Compound & Space group & Case & Theory & Remark & Result \\
\hline
bare m-WO3(001) with adsorbed HfI4 & - & coverage 0.92 per nm², intact & r2SCAN+rVV10 & - & shortest bond from adsorbate I to surface W 3.21 Å; shortest bond from adsorbate Hf to surface O 2.09 Å; largest change in Hf-I bond length on adsorption 0.129 Å \\
gaseous Fe(CO)(NO) & - & name: carbonyl(nitrosyl)iron & ωB97X-D3(BJ) & - & Fe-C distance 1.837 Å; Fe-N distance 1.743 Å; C-Fe-N angle 136 degrees \\
TiC & Fm-3m & Si on Ti's site & PBEsol on r2SCAN geometries & not checked against measurements & solution energy (against bulk Si and bulk Ti) 4.12 eV \\
loss of Cl⁻ from ZrCl3(NH2) on gas-phase electron attachment to leave neutral ZrCl2(NH2) & - & - & CCSD(T)//ωB97X-D3(BJ) & not checked against measurements & thermochemical threshold energy at 0 K 1.43 eV \\
the reaction Ru(PhEt)(chd)* + O* → Ru(cyclo[C(CHCH3)CHCHCHCHCH])(chd)* + OH* on Ru(0001) precovered with 7.5 O per nm² & - & 1.59 nm² cell, PhEt: ethylbenzene, chd: 1,3-cyclohexadiene & r2SCAN+rVV10//rev-vdW-DF2 & the same calculation in rev-vdW-DF2 missed its lab check on clean surfaces' barriers & activation barrier from the separately adsorbed reactants 1.83 eV \\
Cu–Mo pair (neutral atoms, isolated) & - & lowest electronic state found, relative to the separate atoms & scalar-relativistic MP2 & not checked against measurements & interaction energy (2.2 Å apart) -1.021 eV \\
CH adlayer on the Si-terminated NiSi2(111) surface & - & 1.15 nm² cell & r2SCAN+rVV10//rev-vdW-DF2 & not checked against measurements; the surface itself rearranges & mean formation energy per adsorbate (5.2 per nm², against CH4(g) and H2(g)) 1.73 eV; mean formation energy per adsorbate (9.5 per nm², against CH4(g) and H2(g)) 1.76 eV; mean formation energy per adsorbate (10.4 per nm², against CH4(g) and H2(g)) 1.81 eV \\
gaseous Fe(C6H6)(C4H6) & - & C4H6: butadiene & PBE0-D3(BJ) & - & dipole moment 2.05 D; HOMO energy -5.34 eV; theoretical HOMO-LUMO gap 5.10 eV; zero-point energy 503.9 kJ/mol; standard entropy at 298 K 390 J/(mol K); harmonic wavenumber of the strongest infrared band 3122 cm-1 \\